{"formula": "tetragonal calcium palladium germanide (CaPd2Ge2)", "sg": "I4/mmm, No. 139", "xc": "MACE-MPA-0 (machine-learned potential)", "formation enthalpy [eV per atom]": -0.72}
{"formula": "tetragonal Zr-In-Zn compound ZrInZn2", "sg": "I-4m2, No. 119", "xc": "WC", "formation enthalpy [eV per atom]": -0.11}
{"formula": "monoclinic W-Ag compound W7Ag", "sg": "C2/m, No. 12", "xc": "r2SCAN+SOC", "formation enthalpy [eV per atom]": 0.32}
{"formula": "orthorhombic potassium sodium titanium telluride (K2Na2TiTe4)", "sg": "C222, No. 21", "xc": "DFT-PBEsol", "formation enthalpy [eV per atom]": -0.83}
{"formula": "D022 TiAl3", "xc": "LAK", "formation enthalpy [eV per atom]": -0.43, "experimental value": "formation enthalpy -145.6 kJ/mol, or -0.3773 eV/atom (300 K)"}
{"formula": "trigonal Mg-Au-Zn-Ga compound MgAu2ZnGa", "sg": "P3m1, No. 156", "xc": "AM05", "remark": "doubtful: it includes the strain energy of another functional's geometry", "formation enthalpy [eV per atom]": -0.34}
{"formula": "Ba3Y", "sg": "P4/mmm", "xc": "PET-MAD-S 1.6 (machine-learned potential)", "formation enthalpy [eV per atom]": 0.18}
{"formula": "tetragonal Li4OBrI", "sg": "I4mm, No. 107", "xc": "DFT-HSE06", "formation enthalpy [eV per atom]": -1.70}
{"formula": "rhombohedral lanthanum bismuth oxide (La6BiO12)", "sg": "R-3, No. 148", "xc": "DFT-HSE06", "formation enthalpy [eV per atom]": -2.92}
{"formula": "tetragonal Cd2GeSiAs4", "sg": "I-42m, No. 121", "xc": "DFT (LDA)", "formation enthalpy [eV per atom]": 0.00}
{"formula": "HfTiInN", "sg": "P-3m1", "xc": "rev-vdW-DF2", "formation enthalpy [eV per atom]": -1.18}
{"formula": "hexagonal WSi2C3", "sg": "P63mc, No. 186", "xc": "DFT-HSE06", "formation enthalpy [eV per atom]": 0.14}
{"formula": "tetragonal Sr-Zr-Ag compound SrZrAg2", "sg": "P4/mmm, No. 123", "xc": "PET-OMat-S (machine-learned potential)", "formation enthalpy [eV per atom]": -0.07}
{"formula": "trigonal tantalum zirconium tungsten carbide (Ta3ZrW2C3)", "sg": "P3m1, No. 156", "xc": "DFT-HSE06", "formation enthalpy [eV per atom]": -0.49}
{"formula": "trigonal tantalum zirconium vanadium nitride (Ta3ZrVN5)", "sg": "P3m1, No. 156", "xc": "DFT-r2SCAN", "formation enthalpy [eV per atom]": -1.32}
{"formula": "Ga5N3Sb2", "sg": "R3m", "xc": "PET-OMat-S (machine-learned potential)", "formation enthalpy [eV per atom]": -0.16}